Calculated properties

When NpCu4Al8 [I4/mmm] (+4.5% biaxial strain in the (001) plane, other dimensions held) is calculated with GGA-PBEsol (remark: doubtful), the net spin moment is 0.33 μB/atom.
We ran HSE12s on CoRuAg14 [No. 65] and found that its net spin moment is 0.24 μB/atom.
When MgV5O12 [No. 5] ([100] axis strained uniaxially by -1%) is calculated with GGA-PBEsol, the net spin moment is 0.17 μB/atom.
We ran HSEsol on KNiGaF6 [No. 149] (FM configuration) and found that its net spin moment is 0.22 μB/atom.
We ran PBEsol+SOC on Ni2MnGa [I4/mmm] and found that its net spin moment is 1.00 μB/atom. Experiment gives Ni2MnGa (Fm-3m) a saturation moment per atom of 1.05 μB.
We ran GGA-PBEsol on Gd3TiO [No. 115] (remark: doubtful) and found that its net spin moment is 0.00 μB/atom.
When MnPt6Zn [No. 123] is calculated with rMGGAC, the net spin moment is 0.58 μB/atom.
When CrNbN2 [No. 8] is calculated with GGA-PBEsol, the net spin moment is 0.00 μB/atom.
When CuZrF6 [No. 148] is calculated with GGA-PBEsol, the net spin moment is 0.12 μB/atom.
We ran r2SCAN meta-GGA on MnFe6Pt [Pmm2] and found that its net spin moment is 2.57 μB/atom.
When La2FeIr4Pb3 [No. 115] is calculated with PBEsol+SOC, the net spin moment is 0.29 μB/atom.
We ran WC on perovskite-type SmRh3B and found that its net spin moment is 0.96 μB/atom.
We ran r2SCAN meta-GGA on Nb4ZrFe5 [No. 123] (at 6 GPa) and found that its net spin moment is 0.47 μB/atom.
When LaCmBr3Cl3 [No. 174] (+3% strain along [11-20], no Poisson relaxation) is calculated with GGA-PBEsol, the net spin moment is 0.88 μB/atom.
We ran HSE06 hybrid DFT on FeAgCu2 [No. 119] and found that its net spin moment is 0.85 μB/atom.
We ran revTPSS on LaCuSb2O7Cl [No. 123] (at 12 GPa) and found that its net spin moment is 0.09 μB/atom.